Simulation summary

HfZn8 (I4/mmm), neutral H interstitial, 27-atom cell
functional: r²SCAN
density of states within about 0.4 eV of the Fermi level: 0.317 states/eV per atom

Pd7Ag6 intermetallic (R-3m)
functional: PBEsol
density of states within about 0.4 eV of the Fermi level: 0.597 states/eV per atom